the Cl-for-O substitution in amorphous Ga-Zn oxide with 2 Ga to every 1 Zn was studied in DFT-r2SCAN (remark: a learned potential made the glass; not checked against measurements), where its intersite standard deviation of the energy change on filling the oxygen vacancy (per ½Cl₂ consumed, vacant site charge 0, filled site charge +1, ε_F at the CBM) equals 0.41 eV and its intersite standard deviation of the energy change on filling the oxygen vacancy (per ½Cl₂ consumed, vacant site charge +2, filled site charge +1, ε_F at the CBM) equals 0.20 eV. Within RPBE//r²SCAN+rVV10, the etch step (*CH2)2(*O)SiF + HF(g) + NH3(g) → (*CH2)2SiF2 + *OH + NH3(g) (HF breaking the Si-O back bond, with NH3 as the proton's relay; CH2 in place of two of the site's O neighbours) on α-cristobalite SiO₂ cut along the (101) plane and hydroxylated to 4.9 Q³ Si–OH groups per nm² (cell area 1.63 nm²) (remark: not checked against measurements; a better way to the gas may need less) is found to have a desorption energy of the gas-phase product of -0.14 eV. An O atom (bonded to 1 In and 3 Ga; 3.54 Å from the defect) at interstitial H (charge +1; as a hydroxyl; nearest metals Ga at 2.5 Å, In at 2.9 Å, In at 2.9 Å, Ga at 3.0 Å and Ga at 3.2 Å) in amorphous In-Ga-O with In:Ga = 1:2 was studied in DFT-r2SCAN (remark: not checked against measurements; a learned potential made the glass; the structure isn't a minimum in HSE06; without the cell's charged background, about 0.2 eV higher per unit of positive charge; with the core hole its sign may differ), where its initial-state ΔBE(O 1s) vs. the O mean in the defect-free film equals 0.79 eV and its initial-state oxygen 1s core-electron binding energy minus that of the same atom without the defect equals 0.08 eV. the P_Ni substitutional defect at the (111) twin boundary of MnP-type NiSi (with 2.63 solute atoms per square nanometre) was studied in LAK + Landauer transport (remark: the same calculation in r2SCAN missed its lab check on pure metals' clean boundaries; may not be converged), where its change in specific resistance relative to the clean grain boundary equals 0.050 fΩ m², its ASR (area-specific resistance) equals 1.68 fΩ m², its mean electron reflection probability equals 50.5 % and its areal Landauer conductance equals 0.3007 ×10¹⁵ S/m². Within rev-vdW-DF2, a parallel-oriented BN bilayer during a lateral shift of its top layer from Ab Bc to Ab Ca stacking (at 1 GPa vertical pressure, sites listed from the bottom up, capitals for anions) (remark: not checked against measurements) is found to have a maximum interlayer shear stress of 344 MPa. a free-standing (001) slab of tetragonal (P42/nmc) ZrO₂ with 6 cation layers (indexing cell 3.6 Å × 3.6 Å × 5.2 Å, O-to-NH substitution density of 2 per 26 Å² per side) was studied in r²SCAN+rVV10 (remark: not checked against measurements; the bare film is only metastable; sensitive to the arrangement of H), where its shift in bulk-based ionization potential from the bare-slab value (averaged over both surfaces) equals -1.96 eV. bulk AlP (F-43m) in which 3.12% of the aluminum sites are occupied by germanium (impurity density 7.6×10²⁰ cm⁻³) (periodic neutral impurities, r2SCAN lattice of the undoped host, spin-orbit coupling neglected) was studied in TASK on r²SCAN geometries (remark: not checked against measurements; dopant states pin the Fermi level, so the carrier count is an estimate), where its M_tot per dopant equals 0.75 μB, its local magnetic moment of Ge equals 0.15 μB and its contribution of Ge's neighbours to the magnetic moment equals 0.16 μB. The band of the twist of BH2 bonded to two Ge (mixed with the wag of H bonded to B and Ge; one mode per cell) at the reacting site after the step B2H6(g) → BH3* + BH3(g) (at two bonded surface atoms (bare Ge and bare Ge)) on Ge(110) slab with H atoms on the remaining surface sites (1.4 nm² surface cell) was studied in rev-vdW-DF2 (remark: the product may have lower forms), where its band position (harmonic approximation) equals 964 cm^-1.